| crystal | symmetry | theory | remark | phonon thermal conductivity along a at room temperature from the BTE with HSE06 force constants [W/m-K] | HSE06-BTE κ$_{l}$ ∥ b at room temperature [W/m-K] | c-axis κ$_{l}$ at room temperature obtained by solving the BTE at the HSE06 level [W/m-K] | isotopically pure mean κ$_{L}$ at room temperature (HSE06, BTE) [W/m-K] | lattice thermal conductivity (LTC) along the highest-LTC direction, HSE06-BTE, 300 K [W/m-K] |
|---|---|---|---|---|---|---|---|---|
| Mg6MnO8 | Fm-3m | HSE06 hybrid DFT | without scattering by spins | 15.51 | 15.51 | 15.51 | 15.91 | 15.51 |